Computed values

As substituting for Al near the interface of Al2O3 with the cation-terminated In0.5Ga0.5As(001) surface, 1.5 Å into the amorphous Al2O3 from interface 1, the upper cation-terminated (001) face of In0.5Ga0.5As against Al2O3, at a site bonded to 4 O by HSE06 hybrid DFT (remark: one site in one model; includes a wider rearrangement of the stack; not converged with the cell's size; this method missed its lab check) => defect effective U parameter centered on charge state -1 -0.01 eV
C interstitial near the SiO2/4H-SiC(11-20) interface, in amorphous SiO2, 4.7 Å from interface 1, coordinated by 2 O and 1 Si in charge state +2 and by 1 O and 2 Si in charge state -2 by r2SCAN meta-GGA (remark: one site in one model; includes a wider rearrangement of the stack; the defect moves or rebonds away from this site; not converged with the cell's size; its depth differs with its charge; the same calculation in HSE06 missed its lab check) => defect effective U parameter centered on charge state 0 1.81 eV
H_i close to the Si(111)–SiO2 boundary, 9.0 Å into Si from interface 2, 2 Si bonds at q = +1, 1 Si bonds at q = -1 by r2SCAN meta-GGA (remark: one site in one model; the same calculation in HSE06 missed its lab check) => defect effective U parameter centered on charge state 0 -0.04 eV
Al vacancy near the interface of pseudomorphic Al0.5Ga0.5N on GaN(0001), 1.0-Å depth in Al0.5Ga0.5N relative to interface 2, where Al0.5Ga0.5N meets the (000-1) N-face of GaN, 4 bonds to N by HISS (remark: one site in one model; a broken-symmetry spin state; the same calculation in HSE06 missed its lab check) => defect effective U parameter centered on charge state 0 0.19 eV
near-interface V_Ge in a SiO2/Si0.75Ge0.25(001) stack (Si0.75Ge0.25 strained to the Si lattice), distance into Si0.75Ge0.25 from interface 1: 2.1 Å, first coordination shell of 1 Ge and 3 Si by HSE06 hybrid DFT (remark: one site in one model; the defect moves or rebonds away from this site; includes a wider rearrangement of the stack; its rebonding leaves an atom further out short of a bond; not converged with the cell's size; this method missed its lab check) => defect effective U parameter centered on charge state +1 0.13 eV